Calculated properties

compound  space group  theory  volume [Å³ per atom]
AgNbS<sub>4</sub>Si  No. 166  r²SCAN+rVV10  18